| Formula | Method | Remark | Result |
|---|---|---|---|
| monoclinic NbSb2(001)/cubic Au(111) interface | r2SCAN+rVV10 | - | interfacial work of separation 2.41 J/m2; shortest interatomic distance across the interface 2.70 Å; contact potential -1.48 eV |
| Pm-3n Nb3Sn(110) on R-3m RbLuO2(10-14) | r2SCAN+rVV10 with HSE06 band edges | this method failed a lab check: a barrier's change between two metals on one substrate | n-type barrier height 0.901 eV; p-type barrier height 4.27 eV |
| tetragonal Ba4As2O(101)/orthorhombic AlGaN2(010) [wurtzite (10-10)] interface, fit 2 | r2SCAN+rVV10 | - | interfacial work of separation 1.54 J/m2; shortest interatomic distance across the interface 2.53 Å; interfacial dipole -2.66 eV |
| tetragonal Si3Ge(112) [diamond structure (110)]/rhombohedral KLuS2(10-14) heterostructure | r2SCAN+rVV10 with HSE06 band edges | - | E_v(Si3Ge) - E_v(KLuS2) 1.56 eV; E_c(Si3Ge) - E_c(KLuS2) -0.899 eV |
| cubic CsPbBr3(100)/hexagonal AlN(10-10) interface | r2SCAN+rVV10 | - | interfacial work of separation 1.16 J/m2; shortest interatomic distance across the interface 2.33 Å; interfacial dipole -0.219 eV |
| ScSr on SiO2 | r2SCAN with HSE06 band edges | a learned potential made the glass; doubtful | p-type barrier height 6.30 eV |
| Pm-3n Nb3Pt(111) on P42/nmc HfO2(101), fit 2 | r2SCAN+rVV10 | - | shortest interatomic distance across the interface 1.99 Å; interfacial dipole -0.424 eV |
| hexagonal Be(0001)/rhombohedral Bi2Te3(0001) interface, fit 2 | r2SCAN+rVV10 | - | shortest interatomic distance across the interface 2.68 Å; interfacial dipole 0.684 eV |
| GaP1−xSbx (x = 0.3125)/InxAl1−xP (x = 0.125) heterojunction, pseudomorphic on GaAs(001) | HSE06 + spin-orbit coupling | - | E_c(In0.125Al0.875P) - E_c(GaP0.6875Sb0.3125) -0.512 eV; E_v(GaP0.6875Sb0.3125) - E_v(In0.125Al0.875P) 1.00 eV; calculated energy gap of GaP0.6875Sb0.3125 1.46 eV; calculated energy gap of In0.125Al0.875P 1.95 eV |
| Tl(0001) on Mo2N(101) (anti-anatase structure) | r2SCAN+rVV10 | - | interfacial work of separation 1.63 J/m2; W_adh (upper limit 2 × metal surface energy) 0.938 J/m2; wetting angle 0 deg; film–substrate separation 2.09 Å |
| ML PtS2 on a Ga(010) electrode | r2SCAN+rVV10 | - | unrelaxed work of separation W_sep 0.855 J/m2; vertical separation d_z at the interface 2.29 Å; contact work function 4.88 eV; shift of the vacuum level caused by the 2D overlayer 0.263 eV |
| orthorhombic YF3(111) with a hexagonal TaSi2(10-10) overlayer | r2SCAN+rVV10 with HSE06 band edges | this method failed a lab check: a barrier's change between two metals on one substrate | n-type barrier height 3.35 eV; p-type barrier height 6.97 eV |
| R-3m Bi2Se3(0001) on Fm-3m K2Se(111) | r2SCAN+rVV10 | - | interfacial work of separation 0.232 J/m2; shortest interatomic distance across the interface 3.27 Å; interfacial dipole 1.07 eV |
| cubic TiW(100) [bcc (100)]/tetragonal Hf2Si(001) interface | r2SCAN+rVV10 | - | interfacial work of separation 4.49 J/m2; shortest interatomic distance across the interface 2.61 Å; contact potential -1.12 eV |
| hexagonal CdS(11-20)/monoclinic BiVO4(11-1) interface | r2SCAN+rVV10 | - | interfacial work of separation 0.505 J/m2; shortest interatomic distance across the interface 2.28 Å; interfacial dipole 0.710 eV |
| cubic ThGe(100)/tetragonal CdZnTe2(100) [zincblende (110)] interface | r2SCAN+rVV10 | this method failed a lab check: work of separation | interfacial work of separation 0.993 J/m2 |